Calculated properties

[r2SCAN+rVV10] Ti:Hf0.5Zr0.5O2 in the antipolar Pbca phase, 3.12 cation% Ti, no applied stress, one SQS realization with cell contents Zr16Hf15TiO64 (remark: not checked against measurements): smallest of the three pseudocubic lattice parameters = 5.002 Å, second-longest pseudocubic lattice parameter = 5.058 Å, maximum pseudocubic lattice parameter = 5.232 Å